LAK on r2SCAN geometries predicts that a Ga atom (bonded to 4 O; 3.72 Å from the defect) at an O vacancy (charge +2; the missing O was bonded to 3 In; nearest metals In at 2.2 Å, In at 2.3 Å, In at 2.4 Å, Zn at 2.8 Å and Ga at 3.4 Å) in InGaZnO4 (amorphous, quench rate = 3 K/ps) (remark: such values missed their lab check; a learned potential made the glass; includes a lasting rearrangement of the glass) has a quadrupole coupling C_Q of ⁷¹Ga of -22.4 MHz.